Calculated properties

DFT (r2SCAN) gives B on Si's site next to P on Si's site in alpha-quartz SiO2 (P3221) (charge 0, C1 symmetry, local vibrational mode: the 5th highest of 6, in a phonon gap) a share of the mode's kinetic energy (on a nearby Si, the 3rd highest in share of 3 such) of 0.02.

DFT (r2SCAN) gives an In atom (neighbours O at 2.14, 2.15, 2.20, 2.20, 2.35 and 2.59 Å; nearest metal Ga at 3.00 Å; 5.25 Å from the defect) at an O vacancy (charge +1; the missing O was bonded to 2 Ga and 1 Zn; nearest metals Ga at 1.7 Å, Ga at 1.8 Å, Zn at 3.3 Å, Ga at 3.9 Å and In at 3.9 Å) in InGaZnO4 in a low-density amorphous state at 5.24 g/cm³ (remark: a learned potential made the glass; this form is never the stable one in HSE06) a net s spin on the atom (in its PAW sphere) of 0.001 electrons, a net p spin on the atom (in its PAW sphere) of 0.001 electrons and a net d spin on the atom (in its PAW sphere) of 0.001 electrons.

DFT (r2SCAN) gives Cr_Si in diamond cubic Si (charge-state-specific ground-state geometry) (remark: one charge would lose its carrier to a band) a transition level above valence band (0/-1) of 0.79 eV, a pressure coefficient of the transition level's height above the valence band (0/-1) of -2 meV/GPa and a pressure coefficient of the transition level's depth below the conduction band (0/-1) of -16 meV/GPa.

HSE06-D3(BJ)//r2SCAN+rVV10 gives the reaction MoOF4 → MoOF3* + F* at a full inhibitor layer of bis(dimethylamino)dimethylsilane (bound by SiMe2(NMe2)2 + H* → SiC4H12N* + C2H7N; 1.8 per nm²) on amorphous Al2O3 with 7.2×10¹⁴ OH/cm² (slab cell with a surface area of 1.11 nm²) (remark: not checked against measurements; one patch of a glass that a learned potential made; the slab has a lower form; the top may be a constrained point on the way into the layer) a transition-state energy (relative to the separated reactants) of -0.33 eV and a shift of the transition-state energy by the inhibitor (inhibited less uninhibited surface, each at its best site) of 0.29 eV.

HSE06 ΔSCF on r2SCAN+rVV10 geometries gives a surface Hf atom (bonded to 6 O, and to O of the adsorbate; 1.2 Å below the adsorbate-free surface's top heavy atom) beside intact adsorbed acetic acid on bare monoclinic HfO2(001) (coverage 0.95 per nm²) (remark: its lab check passed, but had no case like this; the surface is metastable, as it has a lower form; its calibration, in a metal, may not carry over; at best metastable, as a reacted form is lower; a bond of the surface opens; less sure for a transition metal in a compound) a core-level Hf 4f7/2 binding energy (from the vacuum level of the adsorbate-free surface, calibrated to one measured line) of 22.21 eV.